Ti4AgAl5 (space group No. 123), on the lattice of Ni4AgAl5 by LDA (VWN) -> density of states within about 0.2 eV of the Fermi level 0.592 states/eV per atom
Ta2NbRh9 (space group No. 164) by GGA-PBEsol -> lowest optical phonon at the zone centre (negative if imaginary) 100.9 cm⁻¹
Zr2TiRh (space group No. 123) by r²SCAN -> resistivity times mean free path, ρλ (in the basal plane) 8.924 10⁻¹⁶ Ω m², resistivity times mean free path, ρλ (along c) 11.36 10⁻¹⁶ Ω m²
ordered In0.5Ga0.5S (space group No. 11) by r2SCANh -> calculated smallest direct gap 2.062 eV